DFT results

1. ordered Sc0.125Al0.875N (space group #8), iridium dopant on a scandium site (Ir_Sc), ordered compound, μ_i set to the pure elements: HSE06 (remark: a hybrid suits this metal reservoir poorly; not checked against measurements) defect formation energy at mid-gap 7.43 eV, most stable charge state with the Fermi level at midgap 0.00 e, energy of formation for net charge +2 with the electron chemical potential at the VBM 2.95 eV, energy of formation for net charge +1 with the electron chemical potential at the VBM 4.83 eV, energy of formation for net charge 0 with the electron chemical potential at the VBM 7.43 eV, energy of formation for net charge -1 with the electron chemical potential at the VBM 10.74 eV
2. amorphous Ga-Zn oxide (Ga:Zn = 5:1), O atom (neighbours Ga at 1.82 Å (which has 4 O), Ga at 1.90 Å (4 O), Zn at 2.03 Å (4 O)), defect-free, quenched sample 4: LAK ΔSCF on r2SCAN geometries (remark: not checked against measurements; a learned potential made the glass) O 1s binding energy relative to the average for oxygen in the defect-free film 0.01 eV
3. β-Si3N4(0001) slab terminated by 6.0 NH2 and 6.0 NH per square nanometer of surface, N atom (in H5N2Si; bonded to H, N and Si; accepting an H bond from N) of the adsorbed product of the step N-SiH2Cl* + N2H4 → N-SiH2(NHNH2)* + HCl (earlier: SiH2Cl2 binds at N-H and loses Cl as HCl), areal coverage of 0.67 per square nanometer: HSE06 ΔSCF on r2SCAN+rVV10 geometries (remark: its lab check passed, but had no case like this; the product may have lower forms) N 1s BE (vs. E_vac of the adsorbate-free surface, one-point calibration to experiment) 403.51 eV, N 1s CLS relative to the substrate component 3.08 eV
4. ordered Hf0.5Zr0.5O2 (space group #7), complex formed by a carbon dopant on an oxygen site and a titanium dopant on a hafnium site (C_O–Ti_Hf), polar orthorhombic phase, Hf and Zr in alternate (001) planes, charge +1, spin 1/2, on the O site with 2 Hf and 1 Zr at a mean 2.11 Å, about C1 symmetry, nucleus: Zr with 6 O at 2.03 to 2.28 Å and 1 C at 2.59 Å, 2.59 Å from the atom with the most spin: r2SCAN on HSE06 geometries (remark: this charge is never the stable one) spin-up minus spin-down electron count in the atom's Voronoi cell 0.087 electrons